Computed values

| crystal | space group | system | theory | remark | result |
|---|---|---|---|---|---|
| H adatom defect on a suspended 1T-SnS2 monolayer | - | - | r2SCAN+rVV10 | not checked against measurements | binding energy of the free neutral atom to the sheet (positive if bound) 1.45 eV |
| diamond cubic Si | Fd-3m | C substitutional paired with an As substitutional, net spin 1 μB at charge 0 and 0 μB at charge -1 | HISS | the pair isn't bound at some charges | mass-weighted displacement ΔQ between the charge states (0/-1) 1.09 amu^½ Å; largest displacement of an atom between the charge states (0/-1) 0.13 Å |
| gas-phase reaction dmbd → CH3C(CH2)CCH2 + CH3 | - | dmbd: 2,3-dimethylbutadiene | rev-vdW-DF2//PBE0-D3(BJ) | - | reaction enthalpy at 298 K 366.5 kJ/mol |
| gas-phase reaction AlH2(MeCp) → AlH + MeCpH | - | MeCpH: 1-methylcyclopentadiene | optB88-vdW//PBE0-D3(BJ) | not checked against measurements | reaction enthalpy at 298 K 190.0 kJ/mol |
| an adlayer of CHC on Mo/Si-terminated tetragonal MoSi2(110) | - | 1.25 nm² cell | r2SCAN+rVV10//rev-vdW-DF2 | not checked against measurements; at best metastable in rev-vdW-DF2; lies above a mixture of thinner and denser layers in rev-vdW-DF2 | mean formation energy per adsorbate (7.2 per nm², against CH4(g) and H2(g)) 4.02 eV |
| AlClI adsorbed on Al-terminated θ-CuAl2(001) | - | - | RPBE//rev-vdW-DF2 | the same calculation in rev-vdW-DF2 missed its lab check | formation energy (against Al(s), HCl(g), HI(g) and H2(g)) -2.64 eV |
| a-SiCN:H (39 at.% H, Si36N22C28H54) | - | reaction Si-H + HF → Si-F + H2 of one molecule with one Si-H bond, at one 1.49 Å bond picked as typical, with the attacked Si bonded to 1 H and 3 C, and the leaving H to 1 Si | transition-state theory on r2SCAN+rVV10 | not checked against measurements; the glass is a bond-switching model; may be several orders of magnitude too high; no tunnelling or back reaction | log10 of the rate constant in s⁻¹ (once the molecule is beside the bond, 25 °C) -12.9; log10 of the rate per bond in s⁻¹ (in equilibrium with the gas at 1 bar, 25 °C) -13.2 |
| one Cr atom on a free-standing trigonal-prismatic (1H) MoS2 monolayer with two adjacent S top-bottom pairs missing | - | where it lands, in a periodic sheet of 77 atoms | HSE06+rVV10 on r2SCAN+rVV10 geometries | - | highest filled level relative to the vacuum (on the atom's side) -5.91 eV; lowest empty level relative to the vacuum (on the atom's side) -4.73 eV |
| InGaZnO4 | P2/m | Cr incorporated on the Ga sublattice, Ga and Zn ordered in rows, charge +2, spin 1/2, about Cs symmetry, nucleus: O with 1 Cr at 1.80 Å and 3 In at 2.26 to 2.40 Å, 1.8 Å from the atom with the most spin | r2SCAN on HSE06 geometries | - | quadrupole coupling eQVzz/h of ¹⁷O -2.74 MHz; net spin on the atom (in its Voronoi cell) 0.027 electrons |
| α-Al2O3 | R-3c | Sn on Al's site, charge +1 | PBEsol | - | on-site force constant of Sn (softest direction) 28.7 eV/Å²; on-site force constant of Sn (intermediate direction) 35.7 eV/Å²; on-site force constant of Sn (stiffest direction) 35.7 eV/Å² |
| a-In-Zn-O (cation ratio In:Zn = 1:3) | - | Zn atom (neighbours O at 1.98, 1.98 and 2.06 Å; H at 1.64 Å; nearest metal Zn at 2.88 Å; 1.64 Å from the defect) at an O vacancy holding two H (charge 0; as two H on metals; the missing O was bonded to 1 In and 3 Zn; nearest metals Zn at 2.1 Å, Zn at 2.1 Å, Zn at 2.3 Å, In at 2.3 Å and Zn at 3.2 Å) | r2SCAN ΔSCF | not checked against measurements; a learned potential made the glass | core-level Zn 2p binding-energy shift (relative to its element's mean in the defect-free film) 0.35 eV |
| isolated neutral P–Hf diatomic system | - | lowest electronic state found, spin-unrestricted | scalar-relativistic CCSD(T) | less sure, as one determinant describes the pair poorly; unlike r2SCAN's | net number of unpaired spins (1.2 Å apart) 1 |